Task: estimate the r²SCAN result for Ca<sub>3</sub>SeC<sub>3</sub> [P-6m2].
Answer: formation energy -0.82 eV atom⁻¹

Task: estimate the r²SCAN result for In<sub>3</sub>Ga<sub>6</sub>As<sub>8</sub>Te [R3m] (far configuration) (remark: doubtful).
Answer: pair binding energy (negative = bound) 0.198 eV